Relaxed structures from a DFT study of ZrC (Fm-3m); in tension along [111]

They can include metastable forms, forms that only their symmetry keeps from distorting, and reference structures, such as a clean host or a free molecule. Many lattices were held, and may come from another functional.

The crystal (ZrC), relaxed in r2SCAN with its tensile strain held at 1% and its other strains free:
{"group": "R-3m", "cell": {"a": 3.325, "c": 8.243}, "sites": [["C", "3b", 0, 0, 0.5], ["Zr", "3a", 0, 0, 0]]}

The crystal (ZrC), relaxed in r2SCAN with its tensile strain held at 2.5% and its other strains free:
{"group": "R-3m", "cell": {"a": 3.315, "c": 8.366}, "sites": [["C", "3b", 0, 0, 0.5], ["Zr", "3a", 0, 0, 0]]}

The crystal (ZrC), relaxed in r2SCAN with its tensile strain held at 5% and its other strains free:
{"group": "R-3m", "cell": {"a": 3.302, "c": 8.57}, "sites": [["C", "3b", 0, 0, 0.5], ["Zr", "3a", 0, 0, 0]]}

The crystal (ZrC), relaxed in r2SCAN with its tensile strain held at 7.5% and its other strains free:
{"group": "R-3m", "cell": {"a": 3.29, "c": 8.774}, "sites": [["C", "3b", 0, 0, 0.5], ["Zr", "3a", 0, 0, 0]]}

The crystal (ZrC), relaxed in r2SCAN with its tensile strain held at 10% and its other strains free:
{"group": "R-3m", "cell": {"a": 3.279, "c": 8.978}, "sites": [["C", "3b", 0, 0, 0.5], ["Zr", "3a", 0, 0, 0]]}

The crystal (ZrC), relaxed in r2SCAN with its tensile strain held at 12.5% and its other strains free:
{"group": "R-3m", "cell": {"a": 3.269, "c": 9.182}, "sites": [["C", "3b", 0, 0, 0.5], ["Zr", "3a", 0, 0, 0]]}

The crystal (ZrC), relaxed in r2SCAN with its tensile strain held at 15% and its other strains free:
{"group": "R-3m", "cell": {"a": 3.26, "c": 9.386}, "sites": [["C", "3b", 0, 0, 0.5], ["Zr", "3a", 0, 0, 0]]}

The crystal (ZrC), relaxed in r2SCAN with its tensile strain held at 17.5% and its other strains free:
{"group": "R-3m", "cell": {"a": 3.251, "c": 9.59}, "sites": [["C", "3b", 0, 0, 0.5], ["Zr", "3a", 0, 0, 0]]}

The crystal (ZrC), relaxed in r2SCAN with its tensile strain held at 20% and its other strains free:
{"group": "R-3m", "cell": {"a": 3.243, "c": 9.794}, "sites": [["C", "3b", 0, 0, 0.5], ["Zr", "3a", 0, 0, 0]]}

The crystal (ZrC), relaxed in r2SCAN with its tensile strain held at 22.5% and its other strains free:
{"group": "R-3m", "cell": {"a": 3.234, "c": 9.998}, "sites": [["C", "3b", 0, 0, 0.5], ["Zr", "3a", 0, 0, 0]]}

The crystal (ZrC), relaxed in r2SCAN with its tensile strain held at 25% and its other strains free:
{"group": "R-3m", "cell": {"a": 3.225, "c": 10.202}, "sites": [["C", "3b", 0, 0, 0.5], ["Zr", "3a", 0, 0, 0]]}

The crystal (ZrC), relaxed in r2SCAN with its tensile strain held at 27.5% and its other strains free:
{"group": "R-3m", "cell": {"a": 3.216, "c": 10.406}, "sites": [["C", "3b", 0, 0, 0.5], ["Zr", "3a", 0, 0, 0]]}

The crystal (ZrC), relaxed in r2SCAN with its tensile strain held at 30% and its other strains free:
{"group": "R-3m", "cell": {"a": 3.208, "c": 10.61}, "sites": [["C", "3b", 0, 0, 0.5], ["Zr", "3a", 0, 0, 0]]}

The crystal (ZrC), relaxed in r2SCAN with its tensile strain held at 32.5% and its other strains free:
{"group": "R-3m", "cell": {"a": 3.199, "c": 10.814}, "sites": [["C", "3b", 0, 0, 0.5], ["Zr", "3a", 0, 0, 0]]}

The crystal (ZrC), relaxed in r2SCAN with its tensile strain held at 37.5% and its other strains free:
{"group": "R-3m", "cell": {"a": 3.175, "c": 11.222}, "sites": [["C", "3b", 0, 0, 0.5], ["Zr", "3a", 0, 0, 0]]}

The crystal (ZrC), relaxed in r2SCAN with its tensile strain held at 40% and its other strains free:
{"group": "R-3m", "cell": {"a": 3.152, "c": 11.426}, "sites": [["C", "3b", 0, 0, 0.5], ["Zr", "3a", 0, 0, 0]]}

The crystal (ZrC), relaxed in r2SCAN with its tensile strain held at 35% and its other strains free:
{"group": "R-3m", "cell": {"a": 3.187, "c": 11.018}, "sites": [["C", "3b", 0, 0, 0.5], ["Zr", "3a", 0, 0, 0]]}

The crystal (ZrC), relaxed in PBEsol with its tensile strain held at 1% and its other strains free:
{"group": "R-3m", "cell": {"a": 3.295, "c": 8.171}, "sites": [["C", "3b", 0, 0, 0.5], ["Zr", "3a", 0, 0, 0]]}

The crystal (ZrC), relaxed in PBEsol with its tensile strain held at 2.5% and its other strains free:
{"group": "R-3m", "cell": {"a": 3.285, "c": 8.292}, "sites": [["C", "3b", 0, 0, 0.5], ["Zr", "3a", 0, 0, 0]]}

The crystal (ZrC), relaxed in PBEsol with its tensile strain held at 5% and its other strains free:
{"group": "R-3m", "cell": {"a": 3.269, "c": 8.495}, "sites": [["C", "3b", 0, 0, 0.5], ["Zr", "3a", 0, 0, 0]]}

The crystal (ZrC), relaxed in PBEsol with its tensile strain held at 7.5% and its other strains free:
{"group": "R-3m", "cell": {"a": 3.255, "c": 8.697}, "sites": [["C", "3b", 0, 0, 0.5], ["Zr", "3a", 0, 0, 0]]}

The crystal (ZrC), relaxed in PBEsol with its tensile strain held at 10% and its other strains free:
{"group": "R-3m", "cell": {"a": 3.243, "c": 8.899}, "sites": [["C", "3b", 0, 0, 0.5], ["Zr", "3a", 0, 0, 0]]}

The crystal (ZrC), relaxed in PBEsol with its tensile strain held at 12.5% and its other strains free:
{"group": "R-3m", "cell": {"a": 3.232, "c": 9.101}, "sites": [["C", "3b", 0, 0, 0.5], ["Zr", "3a", 0, 0, 0]]}

The crystal (ZrC), relaxed in PBEsol with its tensile strain held at 15% and its other strains free:
{"group": "R-3m", "cell": {"a": 3.221, "c": 9.304}, "sites": [["C", "3b", 0, 0, 0.5], ["Zr", "3a", 0, 0, 0]]}

The crystal (ZrC), relaxed in PBEsol with its tensile strain held at 17.5% and its other strains free:
{"group": "R-3m", "cell": {"a": 3.21, "c": 9.506}, "sites": [["C", "3b", 0, 0, 0.5], ["Zr", "3a", 0, 0, 0]]}

The crystal (ZrC), relaxed in PBEsol with its tensile strain held at 20% and its other strains free:
{"group": "R-3m", "cell": {"a": 3.199, "c": 9.708}, "sites": [["C", "3b", 0, 0, 0.5], ["Zr", "3a", 0, 0, 0]]}

The crystal (ZrC), relaxed in PBEsol with its tensile strain held at 22.5% and its other strains free:
{"group": "R-3m", "cell": {"a": 3.19, "c": 9.91}, "sites": [["C", "3b", 0, 0, 0.5], ["Zr", "3a", 0, 0, 0]]}

The crystal (ZrC), relaxed in PBEsol with its tensile strain held at 25% and its other strains free:
{"group": "R-3m", "cell": {"a": 3.18, "c": 10.113}, "sites": [["C", "3b", 0, 0, 0.5], ["Zr", "3a", 0, 0, 0]]}

The crystal (ZrC), relaxed in PBEsol with its tensile strain held at 27.5% and its other strains free:
{"group": "R-3m", "cell": {"a": 3.171, "c": 10.315}, "sites": [["C", "3b", 0, 0, 0.5], ["Zr", "3a", 0, 0, 0]]}

The crystal (ZrC), relaxed in PBEsol with its tensile strain held at 30% and its other strains free:
{"group": "R-3m", "cell": {"a": 3.162, "c": 10.517}, "sites": [["C", "3b", 0, 0, 0.5], ["Zr", "3a", 0, 0, 0]]}

The crystal (ZrC), relaxed in PBEsol with its tensile strain held at 32.5% and its other strains free:
{"group": "R-3m", "cell": {"a": 3.15, "c": 10.719}, "sites": [["C", "3b", 0, 0, 0.5], ["Zr", "3a", 0, 0, 0]]}

The crystal (ZrC), relaxed in PBEsol with its tensile strain held at 37.5% and its other strains free:
{"group": "R-3m", "cell": {"a": 3.122, "c": 11.124}, "sites": [["C", "3b", 0, 0, 0.5], ["Zr", "3a", 0, 0, 0]]}

The crystal (ZrC), relaxed in PBEsol with its tensile strain held at 40% and its other strains free:
{"group": "R-3m", "cell": {"a": 3.091, "c": 11.326}, "sites": [["C", "3b", 0, 0, 0.5], ["Zr", "3a", 0, 0, 0]]}

The crystal (ZrC), relaxed in PBEsol with its tensile strain held at 35% and its other strains free:
{"group": "R-3m", "cell": {"a": 3.136, "c": 10.922}, "sites": [["C", "3b", 0, 0, 0.5], ["Zr", "3a", 0, 0, 0]]}

The crystal (ZrC), relaxed in RPBE with its tensile strain held at 1% and its other strains free:
{"group": "R-3m", "cell": {"a": 3.34, "c": 8.281}, "sites": [["C", "3b", 0, 0, 0.5], ["Zr", "3a", 0, 0, 0]]}

The crystal (ZrC), relaxed in RPBE with its tensile strain held at 2.5% and its other strains free:
{"group": "R-3m", "cell": {"a": 3.33, "c": 8.404}, "sites": [["C", "3b", 0, 0, 0.5], ["Zr", "3a", 0, 0, 0]]}

The crystal (ZrC), relaxed in RPBE with its tensile strain held at 5% and its other strains free:
{"group": "R-3m", "cell": {"a": 3.316, "c": 8.609}, "sites": [["C", "3b", 0, 0, 0.5], ["Zr", "3a", 0, 0, 0]]}

The crystal (ZrC), relaxed in RPBE with its tensile strain held at 7.5% and its other strains free:
{"group": "R-3m", "cell": {"a": 3.304, "c": 8.814}, "sites": [["C", "3b", 0, 0, 0.5], ["Zr", "3a", 0, 0, 0]]}

The crystal (ZrC), relaxed in RPBE with its tensile strain held at 10% and its other strains free:
{"group": "R-3m", "cell": {"a": 3.292, "c": 9.019}, "sites": [["C", "3b", 0, 0, 0.5], ["Zr", "3a", 0, 0, 0]]}

The crystal (ZrC), relaxed in RPBE with its tensile strain held at 12.5% and its other strains free:
{"group": "R-3m", "cell": {"a": 3.282, "c": 9.223}, "sites": [["C", "3b", 0, 0, 0.5], ["Zr", "3a", 0, 0, 0]]}

The crystal (ZrC), relaxed in RPBE with its tensile strain held at 15% and its other strains free:
{"group": "R-3m", "cell": {"a": 3.273, "c": 9.428}, "sites": [["C", "3b", 0, 0, 0.5], ["Zr", "3a", 0, 0, 0]]}

The crystal (ZrC), relaxed in RPBE with its tensile strain held at 17.5% and its other strains free:
{"group": "R-3m", "cell": {"a": 3.264, "c": 9.633}, "sites": [["C", "3b", 0, 0, 0.5], ["Zr", "3a", 0, 0, 0]]}

The crystal (ZrC), relaxed in RPBE with its tensile strain held at 20% and its other strains free:
{"group": "R-3m", "cell": {"a": 3.255, "c": 9.838}, "sites": [["C", "3b", 0, 0, 0.5], ["Zr", "3a", 0, 0, 0]]}

The crystal (ZrC), relaxed in RPBE with its tensile strain held at 22.5% and its other strains free:
{"group": "R-3m", "cell": {"a": 3.247, "c": 10.043}, "sites": [["C", "3b", 0, 0, 0.5], ["Zr", "3a", 0, 0, 0]]}

The crystal (ZrC), relaxed in RPBE with its tensile strain held at 25% and its other strains free:
{"group": "R-3m", "cell": {"a": 3.238, "c": 10.248}, "sites": [["C", "3b", 0, 0, 0.5], ["Zr", "3a", 0, 0, 0]]}

The crystal (ZrC), relaxed in RPBE with its tensile strain held at 27.5% and its other strains free:
{"group": "R-3m", "cell": {"a": 3.23, "c": 10.453}, "sites": [["C", "3b", 0, 0, 0.5], ["Zr", "3a", 0, 0, 0]]}

The crystal (ZrC), relaxed in RPBE with its tensile strain held at 30% and its other strains free:
{"group": "R-3m", "cell": {"a": 3.223, "c": 10.658}, "sites": [["C", "3b", 0, 0, 0.5], ["Zr", "3a", 0, 0, 0]]}

The crystal (ZrC), relaxed in RPBE with its tensile strain held at 32.5% and its other strains free:
{"group": "R-3m", "cell": {"a": 3.213, "c": 10.863}, "sites": [["C", "3b", 0, 0, 0.5], ["Zr", "3a", 0, 0, 0]]}

The crystal (ZrC), relaxed in RPBE with its tensile strain held at 37.5% and its other strains free:
{"group": "R-3m", "cell": {"a": 3.191, "c": 11.273}, "sites": [["C", "3b", 0, 0, 0.5], ["Zr", "3a", 0, 0, 0]]}

The crystal (ZrC), relaxed in RPBE with its tensile strain held at 40% and its other strains free:
{"group": "R-3m", "cell": {"a": 3.168, "c": 11.478}, "sites": [["C", "3b", 0, 0, 0.5], ["Zr", "3a", 0, 0, 0]]}

The crystal (ZrC), relaxed in RPBE with its tensile strain held at 35% and its other strains free:
{"group": "R-3m", "cell": {"a": 3.202, "c": 11.068}, "sites": [["C", "3b", 0, 0, 0.5], ["Zr", "3a", 0, 0, 0]]}
